We ran LC-ωPBE-D3(BJ)/SMD//B3LYP-D4 on the aqueous cleavage of the Si-N bond of SiH-NH at a corner of the cage Si4(NH)6, whose other corners bear H (a cluster model of silicon nitride) by acid hydrolysis with H3O⁺ (microsolvated by 3 extra waters, 1 mol/L etchant, associative route) (remark: this method missed its lab check; no saddle was found, so a constrained structure stands in for it) and found that its Gibbs energy of the first transition state relative to the separated reactants (Si-O forms, 25 °C) is -9.1 kJ/mol. We ran ωB97M-V//ωB97X-D3(BJ) on the unimolecular gas-phase decomposition of Si₂H₅ to SiH₂ + SiH₃ (remark: not checked against measurements) and found that its bond dissociation energy at 0 K is 2.31 eV. We ran r²SCAN on an O atom (bonded to 1 Ga and 2 Zn at 1.83 to 1.95 Å) (the higher in coupling of 2 such) in amorphous InGaZnO₄ cooled from the melt at 3 K/ps (quenched structure 2, no defects) (remark: such values missed their lab check; a learned potential made the glass) and found that its quadrupole coupling C_Q of ¹⁷O is 4.91 MHz and its field-gradient asymmetry η is 0.35. When solid Co(C15H27Si)(C6H10) (C15H27Si has SMILES Cc1c(C)c([Si](C)(C)C(C)(C)C)[c-](C)c1C, C6H10 has SMILES C=C(C)C(=C)C) (molecular solid, P1̄, 2 f.u. per primitive cell, assumed isostructural with the rhodium analogue) is calculated with r2SCAN+rVV10//rev-vdW-DF2 (remark: the same calculation in rev-vdW-DF2 missed its lab check on differences between like compounds), the static sublimation energy (no vibrations) is 130.6 kJ/mol and the sublimation enthalpy at 298 K (estimated as the static energy minus 2RT) is 125.6 kJ/mol. When amorphous gallium zinc oxide (Ga:Zn = 1:2 in atomic ratio) with interstitial oxygen (charge 0, as a peroxide ion, with O bonded to Ga at 1.90 Å, Zn at 2.08 Å, and O bonded to Zn at 1.92 Å, Zn at 1.98 Å) is calculated with r²SCAN (remark: a learned potential made the glass), the O-O bond length is 1.502 Å, the highest harmonic wavenumber of the defect's atoms, with the host held is 841 cm-1 and the mean Bader charge of that O is -0.70 e. When tetragonal (P42/nmc) HfO2 with Sc on 12.5% of the cation sites and Nb on 12.5% of the cation sites (stress-free, one quasi-random Hf24Sc4Nb4O64 cell) is calculated with DFT-LDA (remark: not checked against measurements), the calculated band gap (counting any defect levels) is 3.2 eV. When a Ga atom (neighbours O at 1.78, 1.86, 1.90 and 1.91 Å; nearest metal Ga at 2.76 Å; 4.15 Å from the defect) at an O vacancy (charge +1; the missing O was bonded to 1 Ga and 3 Zn; nearest metals Zn at 1.9 Å, Zn at 1.9 Å, Ga at 2.0 Å, Zn at 2.1 Å and Zn at 3.7 Å) in amorphous gallium-zinc oxide (1:1 Ga:Zn) is calculated with HSE06 on r2SCAN geometries (remark: not checked against measurements; a learned potential made the glass; this method's Ga and In couplings were 30 to 70% too small in two measured radicals; the isotropic part lacks core polarization; this form is never the stable one in HSE06), the isotropic ⁶⁹Ga hyperfine coupling is 133 MHz, the principal ⁶⁹Ga hyperfine value (smallest in size) is 128 MHz, the principal ⁶⁹Ga hyperfine value (middle in size) is 128 MHz and the principal ⁶⁹Ga hyperfine value (largest in size) is 142 MHz. When the gas-phase dissociation AlCl(OMe) → AlCl + OCH3 is calculated with PBE0-D3(BJ)//ωB97X-D3(BJ) (remark: not checked against measurements), the bond dissociation energy at 0 K is 2.75 eV. When a slab model of the orthorhombic Pca21 HfO₂ (010) surface (free-standing, 6 cation layers) (polar c axis, coverage of 2 HCl per 26 Å² on each face) is calculated with LDA on r2SCAN+rVV10 geometries (remark: not checked against measurements), the surface energy (mean of both faces, relative to the crystal and free HCl at 0 K) is -0.5 J/m2, the energy relative to the bulk monoclinic (P21/c) phase and free HCl at 0 K is -100.6 meV per cation, the energy of the crystal that it was cut from relative to the bulk monoclinic (P21/c) phase is 48.6 meV per cation and the energy change from the bare film (per HCl taken up, negative if favorable) is -2.198 eV. When a titanium-for-yttrium substitution in monoclinic YAl₃N₄ (Cm) (ordered alloy, elemental reference states for all atomic chemical potentials) is calculated with r2SCAN with HSE06 band edges (remark: not checked against measurements), the formation energy with Fermi level in mid gap is -1.98 eV and the most stable charge with Fermi level in mid gap is 1 e. When decomposition of adsorbed Rh(CH₃)F₅ to adsorbed RhF₅ and adsorbed CH₃ on Al/Rh-terminated RhAl(110) is calculated with rev-vdW-DF2 (remark: this method puts whole depositions too far uphill), the reaction energy (each species adsorbed separately) is -1.24 eV. We ran transition-state theory on r2SCAN+rVV10 on the reaction Si-N + HF → Si-F + H-N of one molecule with one Si-N bond in amorphous phase of Si₄O₅N₂ (one representative 1.73 Å bond, attacked Si coordinated by 2 O and 2 N, leaving N by 3 Si at 131° and 131° to that bond) (remark: not checked against measurements; a learned potential made the glass; the highest of 2 saddles; rough, as the saddle's unstable mode wasn't resolved; the attacked bond doesn't fully break; a higher saddle may lie on the way; no tunnelling or back reaction) and found that its log10 of the prefactor in s⁻¹ (including the zero-point term, 25 °C) is 11.8, its log10 of the rate constant in s⁻¹ (once the molecule is beside the bond, 400 °C) is 2.1, its log10 of the rate per bond in s⁻¹ (in equilibrium with the gas at 1 bar, 400 °C) is -1.0, its log10 of the prefactor in s⁻¹ (including the zero-point term, 400 °C) is 11.7, its log10 of the rate constant in s⁻¹ (once the molecule is beside the bond, 900 °C) is 6.1 and its log10 of the rate per bond in s⁻¹ (in equilibrium with the gas at 1 bar, 900 °C) is 1.6. We ran r2SCAN-D4//PBE0-D3(BJ) on the gas-phase reaction Ag(hfac)(C2H4) → Ag(hfac) + C2H4 (hfac: hexafluoroacetylacetonato) (remark: not checked against measurements) and found that its bond dissociation enthalpy at 298 K is 140.1 kJ/mol. When the reaction Mo(CH₂CHCH₂)* + O* → Mo(CH₂CCH₂)* + OH* on the Mo(321) surface is calculated with rev-vdW-DF2 (remark: this method missed its lab check), the activation barrier from the separately adsorbed reactants is 1.55 eV. When Si on Ga's site in zinc-blende GaAs (F-43m) (charge +1, no free-carrier scattering, 1e20 defects/cm³) is calculated with HSE06 (partly with r2SCAN force constants) + T-matrix and Boltzmann transport (remark: the same calculation in r2SCAN missed its lab check on dopants that give free carriers), the lattice thermal conductivity at 300 K (with only the defect's mass change) is 40.6 W/(m K). When the reaction IrF6(g) + 4/5 Si2H6(g) → IrSi(s) + 3/5 SiHF3(g) + 21/5 HF(g) is calculated with rev-vdW-DF2 (remark: this method missed its lab check, putting depositions too far uphill), the electronic reaction energy is -9.95 eV, the reaction free energy with each gas at 1 bar (200 °C) is -11.65 eV, the reaction free energy with each gas at 1 bar (300 °C) is -12.04 eV and the reaction free energy with each gas at 1 bar (400 °C) is -12.43 eV.